Calculated properties

Ru(0001) with O adatoms occupying 25% of the hcp hollow sites in a (2×2) array, tetrakis(dimethylamido)hafnium adsorbed, 1.01 nm² cell | r2SCAN+rVV10 (remark: crowded by its periodic images) | shortest distance from the molecule's Hf to the surface's O: 2.18 Å | shortest distance from the molecule's Hf to the surface's Ru: 2.84 Å | shortest distance from the molecule's N to the surface's Ru: 2.25 Å | elongation of the molecule's most stretched Hf-N bond on adsorption: 17 % | net Bader charge of the adsorbed molecule: 0.32 e
TiO$_2$ in the rutile structure with Al on 1 of the Ti sites and H on 1 of the interstitial sites in 8 formula units, lowest arrangement found, (110) film at +2% biaxial strain, space group P1, the ideal rutile cell's axes a ≤ b | PBEsol on r2SCAN+rVV10 geometries (remark: not checked against measurements) | mean Born effective charge of Al along a: 3.59 e | mean Born effective charge of Al along b: 3.56 e | mean Born effective charge of Al along c: 3.91 e | mean Born effective charge of Ti along a: 5.59 e | mean Born effective charge of Ti along b: 5.68 e | mean Born effective charge of Ti along c: 6.78 e
OH-terminated amorphous Al$_2$O$_3$ (7.2 OH nm⁻²), Mo(CO)6 adsorbed on a full inhibitor layer of aniline (bound by aniline + OH* → C6H6N* + H2O; 4.5 per nm²), less one molecule per cell,, 1.11 nm² cell | optB88-vdW//r2SCAN+rVV10 (remark: not checked against measurements; one patch of a glass that a learned potential made; the slab has a lower form) | molecular adsorption energy (negative if bound): -0.62 eV
amorphous In-Zn oxide (In:Zn = 1:3), O atom (bonded to 2 In and 2 Zn; 3.72 Å from the defect) at interstitial H (charge -1; as a hydroxyl; nearest metals Zn at 2.3 Å, Zn at 2.3 Å, Zn at 2.4 Å, Zn at 2.5 Å and Zn at 2.7 Å) | r²SCAN (remark: not checked against measurements; a learned potential made the glass; it may ionize in a larger cell; metals trap two of the electrons, and in HSE06 such forms are almost never as stable as charge +1; includes a lasting rearrangement of the glass; without the cell's charged background, about 0.2 eV higher per unit of positive charge; with the core hole its sign may differ) | initial-state O 1s binding-energy shift (relative to its element's mean in the defect-free film): 0.45 eV | initial-state O 1s binding-energy shift (relative to the same atom without the defect): -0.03 eV